Computed values

antipolar orthorhombic (Pbca) Hf0.75Zr0.25O2 doped with 6.25 cat.% Sc, charge-compensated by oxygen vacancies on 1.56% of the O sites, fully relaxed, single Hf23Zr7Sc2O63 SQS; r²SCAN+rVV10 (remark: not checked against measurements); relative energy with respect to the ferroelectric Pca2_1 phase: -16.1 meV per formula unit
reaction H2* → 2 H* on Si-terminated IrSi(011) (axes b < a < c) precovered with 15.3 Si per nm², A = 1.57 nm²; rev-vdW-DF2 (remark: this method missed its lab check on clean surfaces' barriers; the layer is metastable; the clean surface was searched harder than the layer; the clean surface's value is doubtful); ΔETS relative to the clean surface (gas-phase reference for both): 0.18 eV
(101) facet of anatase TiO2, fluorinated with 10.3 F per nm², reaction Ti* + 4 F* + HI(g) → Ti vacancy + TiF3I(g) + HF(g) at a top Ti atom (originally bonded to 4 O and 2 F), cell area 1.16 nm²; rev-vdW-DF2//r²SCAN+rVV10 (remark: r2SCAN+rVV10 missed its lab check on which materials etch); overall reaction energy per atom removed: 3.21 eV
balanced reaction W(CH3)6(g) + 3 HCHO(g) ⟶ W(s) + 6 CH4(g) + 3 CO(g); ωB97M-V with measured sublimation enthalpies (remark: this method missed its lab check); heat of reaction at 298 K (ΔH): -7.54 eV
Ta2AlC in P63/mmc, hexagonal, Cl_i migration, along the fastest diffusion direction, in the (001) plane; r²SCAN + harmonic transition-state theory (remark: not checked against measurements); log10 diffusivity (m²/s, T = 100 °C): -38.7; log10 diffusivity (m²/s, T = 400 °C): -24.1; log10 diffusivity (m²/s, T = 800 °C): -17.3; activation energy for diffusion from the Arrhenius slope at 400 °C: 2.43 eV; log10 of the diffusion pre-exponential factor D0 (m²/s) at 400 °C: -5.9
amorphous InGaZnO_x (In/Ga/Zn molar ratio 1/2/1), O atom (bonded to 2 Ga and 2 Zn at 1.83 to 2.36 Å), sample 7, generated by quenching, no defect introduced; r²SCAN with semicore states (remark: such values missed their lab check; a learned potential made the glass; the sign means little, as η is near 1); ¹⁷O quadrupole coupling C_Q (eQV_zz/h): 3.62 MHz
m-ZrO2 in P21/c with S replacing anions on 1.56% of anion sites, no applied stress or strain, modeled with a Zr32O63S cell; DFT-r2SCAN (remark: not checked against measurements); shortest cell edge in the pseudocubic setting: 5.156 Å; intermediate-length cell edge in the pseudocubic setting: 5.266 Å; largest pseudocubic lattice parameter: 5.294 Å
tetragonal (P42/nmc) HfO2 co-doped with 3.12 at.% Y and 3.12 at.% P (cation basis), fully relaxed, single Hf30YPO64 SQS; r²SCAN+rVV10 (remark: the tetragonal cell is distorted, and is tetragonal only on average); effective coordination number of Y: 7.8; average bond distance of Y to its bonded neighbors: 2.311 Å; effective coordination number of Hf: 6.5; average bond distance of Hf to its bonded neighbors: 2.126 Å; effective coordination number of P: 4.0; average bond distance of P to its bonded neighbors: 1.561 Å
Si0.5Ge0.5(100) with all dimers as OH–Si–Ge–H, alternating in orientation along the row, F atom (bonded to Cl; accepting an H bond from O; one of 3 alike) of intact adsorbed ClF3, at a coverage of 0.82/nm²; r²SCAN+rVV10 (remark: one random arrangement of the alloy; at best metastable, as a reacted form is lower); d(F–Cl): 1.81 Å; H···acceptor distance of the hydrogen bond accepted from O: 1.77 Å; perpendicular height above the outermost heavy atom of the adsorbate-free substrate: 1.4 Å
pristine β-Si3N4(0001), C atom (bonded to 2 H, C and Ga; one of 2 alike) of intact adsorbed GaEt3, at a coverage of 0.67/nm²; r²SCAN on r²SCAN+rVV10 geometries (remark: the surface is metastable, as it has a lower form; partly dissociated, with a bond stretched by over 18%; at best metastable, as a reacted form is lower); ground-state q_Bader(C): -0.37 e; atoms-in-molecules (AIM) charge on C with the core vacancy present and its charge counted: -1.19 e; screening electrons gained by the adsorbate with the core hole (Bader count, which overstates charge transfer): 0.20; peak-to-peak variation of the initial-state carbon 1s shift among like atoms: 0.27 eV
glassy In2O3, reaction In-O + NH3 → In-NH2 + H-O of one molecule with one In-O bond, at one representative 2.24 Å In–O bond, attacked In coordinated by 6 O, leaving O by 4 In at 99°, 100° and 103° to that bond; r²SCAN on r²SCAN+rVV10 geometries (remark: barely checked against measurements; a learned potential made the glass; other bonds change too; probably about 0.2 eV too low, to judge by coupled cluster on molecules; the search is unsure in glasses with a metal; the attacked bond doesn't fully break; includes a lasting rearrangement of the glass); transition-state energy relative to the gas-phase molecule and pristine glass: 3.19 eV
C2H4 on the Al/Cu-terminated η2-CuAl(001) surface, with a the longest and b the shortest cell axis; rev-vdW-DF2 (remark: this method missed its lab check on binding energies); ΔG_ads (harmonic approximation, 200 °C, 10 Pa): -0.15 eV; ΔG_ads (harmonic approximation, 300 °C, 10 Pa): 0.10 eV; ΔG_ads (harmonic approximation, 400 °C, 10 Pa): 0.35 eV
a Si dangling bond (backed by three N) with added F near the interface of Si3N4 on the polar faces of GaN, 1.0 Å into the amorphous Si3N4 from interface 2, the N face, (000-1), of GaN against Si3N4; DFT-r2SCAN (remark: one site in one model; one charge is only metastable; the glass itself may hold the carrier; a lower structure may be missing; involves a charge at which the stack's own anions bond to each other; the carrier is trapped on other atoms nearby; the same calculation in HSE06 missed its lab check); ε(+2/+1) − E_VBM, GaN: -0.49 eV
4H-silicon carbide, carbon vacancy defect complexed with a vanadium dopant on a silicon site, C_h plus Si_h, net spin 0 μB at charge -1, 1 μB at charge -2, metastable at charge -2; HISS (remark: from an extrapolated curve; such barriers missed their lab check, and real ones can be far lower); height of the crossing point above the initial-state minimum in the configuration coordinate diagram, electron capture at q = -1: 0.08 eV
non-crystalline HfO2 layer over a non-crystalline SiO2 underlayer, Hf atom (bonded to 5 O at 1.93 to 2.36 Å; 4.0 Å from the defect's centre; 0.7 Å into the amorphous HfO2 from the interface) at an O vacancy with added H (charge +3; 0.9 Å into the amorphous HfO2 from the interface) in a stack; HSE06 ΔSCF (remark: atoms' shifts narrowly missed their lab check; one small model of the interface; includes a wider rearrangement of the stack; atoms move off their sites; the passivant doesn't stay bonded at the defect; the frozen core made Hf's shifts 21% too large in test molecules); XPS binding-energy shift of Hf 4f from the same atom's defect-free value: 1.08 eV
gallium(III) arsenide, hydrogen-nitrogen pair (H_i–N_As), net magnetization 0 μB (q = +1), 1 μB (q = 0); DD-r²SCAN (remark: such values missed their lab check); FWHM at 0 K of the luminescence from hole capture by a centre of charge 0: 0.19 eV
hydroxylated hexagonal La2O3(0001), with 10.0 OH per nm², surface O atom (bonded to H and 2 La; 0.2 Å above the adsorbate-free surface's top heavy atom) beside reacted XeF2 (split into Xe (with no bond to the surface) and 2 × F (on La)), coverage 0.83 per nm²; r²SCAN ΔSCF on r²SCAN+rVV10 geometries (remark: its lab check passed, but had no case like this; one of several forms of this termination; the surface is metastable, as it has a lower form; the substrate's O line converged slowly; other products may be lower); initial-state contribution to the O 1s core-level shift relative to the substrate peak: 0.59 eV
monoclinic hafnia, yttrium-tungsten pair (Y_Hf–W_Hf), charge 0, spin 1/2, about C1 symmetry, nucleus: Hf with 7 O at 2.04 to 2.33 Å, 3.42 Å from the atom with the most spin; DFT-HSE06 (remark: hardly checked against measurements for such a metal; the isotropic part lacks core polarization); Hf-177 isotropic HFCC: 7.36 MHz; axial part (A∥ − A_iso)/2 of the ¹⁷⁷Hf hyperfine tensor: 0.77 MHz
amorphous In-Ga mixed oxide with a molar In-to-Ga ratio of 2:1, O atom (bonded to 2 In and 2 Ga; 2.58 Å from the defect) at an O vacancy (charge +2; the missing O was bonded to 2 In and 1 Ga; nearest metals Ga at 2.6 Å, In at 2.6 Å, In at 2.8 Å, In at 3.2 Å and In at 3.4 Å); HSE06 on r²SCAN geometries (remark: such values missed their lab check; a learned potential made the glass; includes a lasting rearrangement of the glass; the sign means little, as η is near 1); ¹⁷O quadrupole coupling C_Q (eQV_zz/h): -2.06 MHz
reaction HCOOH* → HCO* + OH* on Rh(111) precovered with 1.9 (MeCp) per nm², A = 1.57 nm²; RPBE//rev-vdW-DF2 (remark: not checked against measurements); ΔE_rxn (species adsorbed separately): 0.15 eV
AlN(10-10) with one NH2 on each surface Al atom and one H on each surface N atom, Cl atom (in Cl3Ti; bonded to Ti) of the adsorbed product of the step N-H* + TiCl4 → N-TiCl3* + HCl, at a coverage of 1.08/nm²; r²SCAN ΔSCF on r²SCAN+rVV10 geometries (remark: not checked against measurements; the product may have lower forms); ΔBE(Cl 2p3/2) vs. Cl bonded to Ti in TiCl4(g): -4.66 eV; initial-state component of the Cl 2p3/2 binding energy shift with respect to Cl bound to Ti in gaseous TiCl4: -3.73 eV; Cl 2p3/2 BE shift due to final-state effects, referenced to Cl bound to Ti in TiCl4 vapor: -0.93 eV
GaAl7N8 in Cm, monoclinic, phosphorus dopant on a gallium site (P_Ga), alloy with ordered site occupancies; DD-RSH-CAM; lowest stable charge state q: -2 e
amorphous In-Zn mixed oxide with a molar In-to-Zn ratio of 1:1, In atom (bonded to 5 O; 3.98 Å from the defect) at interstitial H (charge -1; as H on metal; nearest metals Zn at 1.7 Å, Zn at 1.8 Å, Zn at 2.8 Å, Zn at 3.1 Å and In at 3.5 Å); HSE06 on r²SCAN geometries (remark: such values missed their lab check, which had only other elements; a learned potential made the glass; usually not the lowest form at this charge); C_Q(¹¹⁵In): 325 MHz
bare Ge(100), with buckled dimers (p(2×2)), surface Ge atom (bonded to 3 Ge, and to Si of the adsorbate; 0.4 Å below the adsorbate-free surface's top heavy atom) beside the adsorbed product of the step SiH2(NEt2)2 → SiH2(NEt2)* + NEt2*, coverage 0.78 per nm²; r²SCAN on r²SCAN+rVV10 geometries (remark: the product may have lower forms); ground-state q_Bader(Ge): -0.19 e; atoms-in-molecules (AIM) charge on Ge with the core vacancy present and its charge counted: -0.63 e